one F atom replacing one O atom in amorphous In-Ga-Zn oxide (In:Ga:Zn atomic ratio 5:1:6), charge +1, as a fluoride ion, with F bonded to Zn at 2.07 Å, In at 2.15 Å, Zn at 2.17 Å by DFT-r2SCAN (remark: a learned potential made the glass) => harmonic frequency of the defect's highest localized mode with the host clamped 358 cm-1, net charge on that F (Bader partitioning) -0.79 e
pristine α-Al2O3(0001), F atom (bonded to C, and to Al of the surface) of intact adsorbed CF4, 0.73 nm⁻² coverage by HSE06 ΔSCF on r2SCAN+rVV10 geometries (remark: its lab check passed, but had no case like this) => F 1s core-level binding energy (CLBE, from the surface's pre-adsorption vacuum level, aligned to one measured peak) 695.23 eV
bare, unpassivated (110) RuAl, O atom (in O3Ru; bonded to Ru) of reacted RuO4 (split into O2Ru (on Al and Ru) and 2 × O (on Al and Ru)), 1.00 nm⁻² coverage by RPBE ΔSCF on r2SCAN+rVV10 geometries (remark: not checked against measurements; other products may be lower) => O 1s core-level shift (CLS) from O bound to Ru in gas-phase RuO4 after conversion to the vacuum scale by adding the adsorbate-free surface's work function -5.25 eV
organosilicate glass (SiCOH) with 25% of the bridging O atoms replaced by CH2 (Si32C16O48H32 supercell), one CO molecule, lowest-energy site in one cell, centered 2.8 Å from the nearest atom of the pristine glass, shortest contact O–H 2.82 Å by rev-vdW-DF2 on r2SCAN+rVV10 geometries (remark: not checked against measurements; the glass is a bond-switching model) => incorporation energy relative to the isolated gas species (negative if bound) -0.27 eV
amorphous InGaZnO4, O atom (neighbours Ga at 1.84 Å (which has 5 O), Zn at 1.97 Å (4 O), In at 2.10 Å (4 O)), defect-free, quenched sample 6, 1 eV broadening, energy scale calibrated to ZnO's measured peak by r2SCAN with a full core hole (remark: not checked against measurements; a learned potential made the glass) => O K-edge XANES peak height (absolute cross section, peak 1 of 3) 0.91 Mb, maximum cross-section σ_max of O K-edge absorption peak 2 of 3 0.79 Mb, oxygen K-edge X-ray absorption cross section at peak 3 of 3 0.48 Mb
bare β-Si3N4(0001), etch step CF3I(g) → CF2 (on 1 N) + F (on 1 Si) + I (on 1 Si) (CF3I breaking its C-I bond), 1.50 nm² cell by r2SCAN+rVV10 (remark: the surface is metastable, as it has a lower form) => slab valence band maximum (VBM) including surface states, relative to vacuum, before reaction -6.21 eV, energy of the lowest unoccupied state of the initial slab, referenced to vacuum -3.34 eV, outward dipole moment of the cell at the TS relative to the unreacted surface 0.32 e Å
Mo(CO)5···Si(NH2)4 precursor complex en route to MoH(NHSi(NH2)3)(CO)5 in the gas phase, singlet; second reactant: a molecular model of an amino group; surface modeled: silicon nitride by ωB97X-D3(BJ) => r(H–N) of the scissile bond 1.01 Å, Mayer bond order of the reaction's scissile H–N bond 0.92, distance between the Mo and H atoms that become bonded in the reaction 2.81 Å, Mayer bond index of the Mo-H bond that the reaction creates 0.03, distance between the Mo and N atoms that become bonded in the reaction 2.35 Å, Mayer bond index of the Mo-N bond that the reaction creates 0.36
hydroxylated monoclinic HfO2(001), with 7.6 bridging OH per nm², reaction O-H* + ZrCl4 → O-ZrCl3* + HCl (first ligand exchange), 1.06 nm² cell by rev-vdW-DF2//r2SCAN+rVV10 (remark: not checked against measurements) => reactant Ead (negative for exothermic adsorption) -2.49 eV, reaction energy from separated reactants to separated products -1.28 eV, reaction energy ΔE at the best site sampled, with reactants and products at infinite separation -1.74 eV, ΔE (separated reactants → adsorbed products, before desorption) -1.85 eV, energy cost of releasing the product molecule from the surface into the gas phase 0.57 eV
AlMe2Cl adsorbed on hydroxylated β-Ga2O3(010), with 5.8 terminal OH and 5.8 bridging OH per nm², adsorbed without dissociation, 0.73/nm² by HSE06-D3//r2SCAN+rVV10 (remark: not checked against measurements) => adsorption energy relative to ½ [AlMe2Cl]2 -1.33 eV
gas-phase dissociative electron attachment e⁻ + GeH(OMe) → GeH + OCH3⁻ by PBE0-D3(BJ)//ωB97X-D3(BJ) (remark: not checked against measurements) => thermochemical threshold at 0 K 2.23 eV
Ru(0001), with a quarter layer of O in hcp hollows (2×2), C atom (in C6H18N3Si; bonded to 3 H and N; one of 6 alike) of reacted SiH(NMe2)3 (split into C6H18N3Si (on O) and H (on Ru)), coverage 0.99 per nm² by PBEsol ΔSCF on r2SCAN+rVV10 geometries (remark: its lab check passed, but had no case like this; other products may be lower; the hole is probably overscreened in this small cell) => carbon 1s electron binding energy below the Fermi level after calibration against a single experimental peak 286.09 eV
amorphous In-Ga-Zn oxide (In:Ga:Zn = 1:1:4), In atom (neighbours O at 2.10, 2.11, 2.12, 2.12 and 2.18 Å; nearest metal Zn at 2.98 Å; 4.72 Å from the defect) at an O vacancy (charge +1; the missing O was bonded to 4 Zn; nearest metals Zn at 1.8 Å, Zn at 1.9 Å, Zn at 2.0 Å, Zn at 3.0 Å and Zn at 3.3 Å) by LAK on r2SCAN geometries (remark: a learned potential made the glass; it may ionize in a larger cell; this form is never the stable one in HSE06) => atomic s spin population ρs in the PAW sphere 0.005 electrons, p-electron spin moment of the atom within its PAW sphere 0.000 electrons, d component of the site-projected spin magnetisation (PAW sphere) 0.001 electrons
Zr (No. 194), N at an interstitial site (N_i), N2 partial pressure of 1 bar, provided no compound precipitates by r2SCAN+rVV10 on rescaled r2SCAN geometries (remark: the same calculation in r2SCAN missed its lab check on heats of solution; beyond the dilute limit, so only a formal value) => base-10 logarithm of the solid solubility of nitrogen at 100 °C in atoms per matrix atom 53.6, base-10 logarithm of the solid solubility of nitrogen at 400 °C in atoms per matrix atom 27.7, base-10 logarithm of the solid solubility of nitrogen at 800 °C in atoms per matrix atom 15.8
gas-phase reaction MoF3Cl2 → MoF3Cl + Cl by PBE0-D3(BJ) => DH_298 (bond dissociation enthalpy) 241.1 kJ/mol, molar reaction entropy Δ_rS_m at 298 K and 1 bar 140 J/(mol K)
the reactant complex of the gas-phase ligand exchange RhCl(PF3)2 + AlH(CH3)2 → RhH(PF3)2 + Al(CH3)2Cl, singlet by PW6B95-D3(BJ)//ωB97X-D3(BJ) (remark: not checked against measurements) => H_rel (298 K, separated reactants as zero) -166.4 kJ/mol
the bcc Ta(110) / MnP-type NiSi(010) junction, listed from the bottom up, matched at 11:3 surface cells, strained by up to 0.8%, each crystal's close-packed rows turned from the last one's by 7° by r2SCAN + Landauer transport (remark: this method missed its lab check on sharp joins of pure metals; an idealized interface; a lower structure may exist) => RA product 2.14 fΩ m², mean electron reflection probability for incidence from the lower Ta 82.4 %, average reflection probability of electrons arriving from the overlying NiSi 46.0 %, Landauer conductance divided by cross-sectional area 0.3002 ×10¹⁵ S/m²
LuSi (No. 63), 0.2 at% Lu above stoichiometry by RPBE + transition-state theory with r2SCAN vibrations (remark: the same calculation in r2SCAN missed its lab check on diffusion in compounds; a lower path may exist) => local Arrhenius slope −kB ∂ln D/∂(1/T) at 300 °C for net-transport, non-tracer D of Si along c 1.01 eV, log₁₀ of the c-axis Si diffusivity for net mass transport (not the tracer diffusivity) in cm²/s at 100 °C -16.5, log₁₀ of the c-axis Si diffusivity for net mass transport (not the tracer diffusivity) in cm²/s at 300 °C -11.7, log₁₀ of the c-axis Si diffusivity for net mass transport (not the tracer diffusivity) in cm²/s at 400 °C -10.4
am-SiO2 with a surface OH concentration of 4.1 per nm², surface O atom (bonded to Si, and to Si of the adsorbate; 0.4 Å below the adsorbate-free surface's top heavy atom) beside the adsorbed product of the step O-H* + SiMe3(NEt2) → O-SiMe2(NEt2)* + CH4, 0.69 nm⁻² coverage by r2SCAN+rVV10 (remark: one small patch, and a learned potential made the glass; the surface is metastable, as it has a lower form; the product may have lower forms) => bonded O–Si distance 1.60 Å, distance from surface O to the bonded Si atom of the adsorbate 1.64 Å
CHCHCCO adsorbed on the Ir(111) surface by rev-vdW-DF2 => closest C(ads)–Ir(surf) contact 2.04 Å, C–H bond distance in the adsorbate 1.10 Å, longest C-C bond length in the adsorbate 1.48 Å, C–O bond distance in the adsorbate 1.20 Å
unsupported (111) nanosheet comprising 5 cationic layers of orthorhombic Pca21-ZrO2, polar axis c, with 1 × (O²⁻ added on the positive face and O²⁻ taken off on the negative face) per 46 Å² cell by one-shot HSE06 on r2SCAN+rVV10 orbitals and geometries (remark: this method missed its lab check; the k-mesh can miss a band edge) => ionization energy from the bulk VBM at the positive polar surface 7.06 eV, E_vac − E_VBM(bulk) at the negative polar surface 6.87 eV
reaction OH* → H* + O* on Si-terminated tetragonal MoSi2(112) precovered with 12.1 O per nm², slab area 1.24 × 10⁻¹⁴ cm² per cell by r2SCAN+rVV10//rev-vdW-DF2 (remark: not checked against measurements; the surface itself rearranges; the layer rearranges into a higher form than its reference, and a lower one may exist; the layer has a lower arrangement that the search missed; may include a further rebuilding of the surface) => energy change of the surface reaction, each species adsorbed on its own 0.41 eV
the reaction Si2H6* + Cl* → SiH3SiH2* + HCl* on Rh(111) precovered with 4.0 Cl per nm², 1.01 nm² cell by rev-vdW-DF2 (remark: not checked against measurements; it may split as it lands; an adsorbed state may be short-lived; a bond is so stretched that an adsorbate may be little more than its pieces) => energy change of the surface reaction, each species adsorbed on its own -2.22 eV
MoO3 adsorbed on Mo(111) by r2SCAN+rVV10//rev-vdW-DF2 (remark: the same calculation in rev-vdW-DF2 missed its lab check on binding energies) => Gibbs free energy change on adsorption (harmonic) at 200 °C and 10 Pa -6.93 eV, Gibbs free energy change on adsorption (harmonic) at 300 °C and 10 Pa -6.64 eV, Gibbs free energy change on adsorption (harmonic) at 400 °C and 10 Pa -6.36 eV
In-Ga-Zn oxide (amorphous, 1:3:2 metal atomic ratio), Zn atom (neighbours O at 1.90, 2.01, 2.08 and 2.20 Å; nearest metal Zn at 3.04 Å; 3.81 Å from the defect) at an O vacancy (charge +2; the missing O was bonded to 3 Ga; nearest metals Ga at 1.7 Å, Ga at 1.9 Å, Zn at 3.1 Å, Zn at 3.3 Å and Ga at 3.4 Å) by DFT-r2SCAN (remark: such values missed their lab check; a learned potential made the glass; includes a lasting rearrangement of the glass) => ⁶⁷Zn quadrupolar coupling constant C_Q 40.0 MHz, asymmetry parameter of the nuclear quadrupole interaction 0.35